{"compound": "Al3Ni2Y", "space_group": "P6/mmm, No. 191", "system": "on the lattice of YPd2Al3", "method": "DFT (r2SCAN)", "net magnetic moment [μB/atom]": 0.0}
{"compound": "GeAlSbSe", "space_group": "P3m1, No. 156", "method": "DFT (LDA)", "elastic constant C13 [GPa]": 16.52, "elastic constant C33 [GPa]": 24.13, "elastic constant C44 [GPa]": 10.37, "Poisson's ratio (Hill average)": 0.249}
{"compound": "Cd2SrP2", "space_group": "P-3m1, No. 164", "system": "on the lattice of CaCd2P2", "method": "DFT (PBEsol)", "remark": "without LO-TO splitting", "highest zone-center phonon frequency [cm-1]": 278}
{"compound": "NiRh5", "space_group": "P4/mmm, No. 123", "system": "+1% uniaxial strain along [001]", "method": "DFT (PBEsol)", "volume [Å³/atom]": 13}
{"compound": "BeZnSnPbAs4", "space_group": "I-4", "method": "revTPSS", "calculated band gap [eV]": 0.0}
{"compound": "NbGaBa2O6", "space_group": "Fm-3m, No. 225", "method": "mBJ", "remark": "doubtful", "hole mass (harmonic mean over directions) [m_e]": 1.458}
{"compound": "SnLa2SrO6", "space_group": "R3, No. 146", "method": "DFT (r2SCAN)", "mean electron effective mass [m_e]": 0.56}
{"compound": "AuPtTi", "space_group": "P4/nmm, No. 129", "method": "SG4", "formation energy [eV/atom]": -0.7}
{"compound": "AlB2N3", "space_group": "Cmc21", "method": "r2SCAN+D3(BJ)", "volume [Å³/atom]": 7}
{"compound": "half-Heusler PbPtZr", "method": "DFT (PBEsol)", "mean electron effective mass [m_e]": 0.78}
{"compound": "Ag2ZnAuLa2", "space_group": "Cm, No. 8", "method": "MACE-MPA-0 (machine-learned potential)", "formation energy [eV/atom]": -0.5}
{"compound": "CdZnAg2Au4", "space_group": "I4/mmm, No. 139", "system": "+3% uniaxial strain along [110]", "method": "DFT (r2SCAN)", "volume [Å³/atom]": 17}